Simulation summary

[DFT-PBEsol] Zr2VCN2 (P3m1): density of states within about 0.4 eV of the Fermi energy = 0.419 states/eV per atom
[DFT-PBEsol] Ir2Cu3Al3 (P3m1, #156), neutral Ir vacancy (next to 4 Al and 7 Cu), 32-atom simulation cell, with respect to the elemental phases: ΔEf = 1.18 eV
[vdW-DF] CuHf2Bi3 (P-4m2), Hg substituting for Cu, 1 in 4 (remark: doubtful: it includes the strain energy of another functional's geometry): ΔE_sub = -0.24 eV
[r2SCAN+rVV10] NbTe5 (Cmcm), neutral Nb interstitial, 36-atom cell: density of states within about 0.4 eV of the Fermi energy = 0.329 states/eV per atom